Computed values

crystal, theory, remark, net atomic charge of Co in the product from Hirshfeld population analysis [e]
gas-phase oxidative addition of CH₄ to Co(CH₂CHCH₂)(CO)₂ to form CoH(CH₂CHCH₂)(CH₃)(CO)₂, ωB97X-D3(BJ), "a species has a lower, rearranged form; the path may end in a higher isomer of the product", 0.03